Simulation summary

Calculations on Ti segregated at the Σ9 (221)[1-10] symmetric tilt grain boundary in fcc Cu (substituting for Cu 1.6 Å from the boundary plane, one solute atom per 0.77 nm²) with r²SCAN (remark: this method missed its lab check) yield a segregation energy ΔE_seg from a bulk Cu substitutional site (negative if bound) of -0.10 eV.